We ran r²SCAN on PtCoNi<sub>2</sub>Si<sub>2</sub> (No. 99) and found that its incompressibility is 225 GPa. We ran EAM (force field) on MoFe<sub>3</sub>Co (No. 1) and found that its incompressibility is 183 GPa. When Ba<sub>2</sub>MgF<sub>6</sub> (No. 139) is calculated with SevenNet-0 (machine-learned potential), the incompressibility is 56 GPa. When CsAuZnTe<sub>2</sub> (No. 67) is calculated with GGA-PBEsol, the incompressibility is 19 GPa. We ran GGA-PBEsol on Mg<sub>2</sub>LaPt<sub>2</sub> (No. 69) and found that its incompressibility is 92 GPa. When Ti3Co3Pt2Al2 (C2/m) is calculated with PET-OMat-S (machine-learned potential), the incompressibility is 162 GPa. When Be<sub>2</sub>Si<sub>2</sub>AsP<sub>3</sub> (No. 6) is calculated with SOGGA11, the incompressibility is 95 GPa. We ran rVV10 on InGaSTe (R3m) and found that its incompressibility is 29 GPa. We ran GGA-PBEsol on Sr4Al3Ga3 (Amm2) and found that its incompressibility is 38 GPa. When Zn<sub>4</sub>Se<sub>3</sub>Te (No. 121) is calculated with r²SCAN, the incompressibility is 62 GPa. When Ti<sub>3</sub>VB<sub>4</sub> (No. 8) is calculated with MACE-MPA-0 (machine-learned potential), the incompressibility is 221 GPa. When La2Pt2In (P4/mbm) is calculated with PET-MAD-S 1.6 (machine-learned potential), the incompressibility is 83 GPa. We ran GGA-PBEsol on SrCaU<sub>2</sub>O<sub>8</sub> (No. 10) and found that its incompressibility is 150 GPa. We ran MACE-MPA-0 (machine-learned potential) on Ru<sub>2</sub>Ni<sub>3</sub>Al<sub>5</sub> (No. 65) and found that its incompressibility is 183 GPa. We ran rVV10 on Hf<sub>3</sub>S<sub>5</sub>Te (No. 157) and found that its incompressibility is 33 GPa. When Mn<sub>3</sub>FeNi<sub>2</sub> (No. 123) is calculated with GGA-PBEsol, the incompressibility is 183 GPa. When NbRu<sub>5</sub>Si<sub>4</sub> (No. 123) is calculated with GGA-PBEsol, the incompressibility is 271 GPa. When Ga<sub>2</sub>AlP<sub>2</sub>Sb (No. 8) is calculated with MACE-MPA-0+D3(BJ) (machine-learned potential), the incompressibility is 78 GPa. We ran MEAM (force field) on Pd4Ni5 (I4/mmm) and found that its incompressibility is 188 GPa. We ran GGA-PBEsol on Sr<sub>4</sub>Ca<sub>3</sub> (No. 139) and found that its incompressibility is 14 GPa. We ran PET-OMat-S (machine-learned potential) on TiAgIn (C2/m) and found that its incompressibility is 86 GPa. We ran r²SCAN on CsKSSe (P3m1) and found that its incompressibility is 16 GPa. When LaPd<sub>2</sub>Hg<sub>2</sub> (No. 69) is calculated with GGA-PBEsol, the incompressibility is 96 GPa. When Mo<sub>2</sub>IrCo (No. 123) is calculated with GGA-PBEsol, the incompressibility is 309 GPa.